First-principles data

4H-carborundum, P$_{\mathrm{Si}}$–H$_{\mathrm{i}}$ pair, 4H polytype, charge 0, Cs symmetry, local vibrational mode: the highest of 5; r2SCAN; harmonic frequency shift on replacing the defect's hydrogen with deuterium: -434.9 cm⁻¹; H/D wavenumber ratio in the harmonic approximation on deuteration of the defect: 1.377
diamond cubic elemental silicon (space group Fd-3m), N$_{\mathrm{Si}}$–O$_{\mathrm{i}}$ pair, charge -1, C1 symmetry, local vibrational mode: the 4th highest of 4; r2SCAN; harmonic ¹⁶O → ¹⁸O isotope shift for the defect O atom: -3.5 cm⁻¹; Δω$_{harm}$ (¹⁴N → ¹⁵N at the defect N): -0.9 cm⁻¹
monoclinic HfO2 (space group P21/c), C on O's site next to In on Hf's site, charge +3, at a 3-fold site of O, C1 symmetry, local vibrational mode: the 2nd highest of 3; r2SCAN (remark: its lab check passed, but had no case like this; the structure may be metastable in r2SCAN); Δω$_{harm}$ (¹²C→¹³C at defect C): -24.7 cm⁻¹